ordered NbReSe3.5Te0.5 [Pm], (001) biaxial strain, ε = +3% | PBE+D3(BJ) | longest Se–neighbour distance in the first coordination sphere 2.649 Å | perpendicular strain ε⊥ along the (001) normal -1.561 %
NbWMo2Se8 [Imm2] | PBE+D3(BJ) | longest Se–neighbour distance in the first coordination sphere 2.583 Å
alpha-SnSe [Pnma], +1.5% uniaxial strain along [100] | rev-vdW-DF2 | longest Se–neighbour distance in the first coordination sphere 2.843 Å | mean transverse normal strain -0.232 %
Cd4ZnSeS4 [Cm], +1.2% uniaxial strain along [010] | PBEsol | longest Se–neighbour distance in the first coordination sphere 2.616 Å | mean transverse normal strain -0.416 %
Na2Ge2Se5 [Cmcm], -2.4% [010] uniaxial strain | PBEsol | longest Se–neighbour distance in the first coordination sphere 2.394 Å | mean transverse normal strain 0.760 %
In4Se3 [Pnnm], +2.4% biaxial strain in the (001) plane | PBEsol | longest Se–neighbour distance in the first coordination sphere 3.129 Å | perpendicular strain ε⊥ along the (001) normal -1.826 %
Cd4S2SeTe [Pmm2], at 1.5 GPa | rev-vdW-DF2 | longest Se–neighbour distance in the first coordination sphere 2.776 Å | volumetric strain -4.293 %
FeTi2S2Se2 [C2/m], at a pressure of 10 GPa | PBEsol | longest Se–neighbour distance in the first coordination sphere 2.537 Å | volumetric strain -7.001 %
SbGaSe2Te [Cm], (100) biaxial strain, ε = -1.5% | PBE+D3(BJ) | longest Se–neighbour distance in the first coordination sphere 2.929 Å | perpendicular strain ε⊥ along the (100) normal 1.732 %
Mo2Se3Te [Imm2], +3% biaxial strain in the (010) plane | r²SCAN+D3(BJ) | longest Se–neighbour distance in the first coordination sphere 2.565 Å | perpendicular strain ε⊥ along the (010) normal -1.363 %
FeCr2S2Se2 [C2/m], (001) biaxial strain, ε = +1.6% | PBE | longest Se–neighbour distance in the first coordination sphere 2.544 Å | perpendicular strain ε⊥ along the (001) normal -1.001 %
ordered Mg0.375Zn0.625S0.5Se0.5 [Pm], -1.5% [010] uniaxial strain | PBEsol | longest Se–neighbour distance in the first coordination sphere 2.552 Å | mean transverse normal strain 0.465 %